Within rev-vdW-DF2, the reaction Mo(OH)* → MoO* + H* on Mo(111) is found to have a length of the breaking O-H bond in the transition state of 1.37 Å, a magnitude of the TS imaginary frequency with the slab atoms held fixed of 1443 cm⁻¹, a q_Bader(ads) at the TS of -0.59 e and a zero-point vibrational energy correction to the forward reaction barrier of -0.20 eV.
the reaction Hhfac* → hfac* + H* on Ir(111) (Hhfac: hexafluoroacetylacetone (enol), hfac: hexafluoroacetylacetonate) was studied in rev-vdW-DF2, where its length of the breaking O-H bond in the transition state equals 1.40 Å, its magnitude of the TS imaginary frequency with the slab atoms held fixed equals 1076 cm⁻¹, its q_Bader(ads) at the TS equals -0.68 e and its zero-point vibrational energy correction to the forward reaction barrier equals -0.17 eV.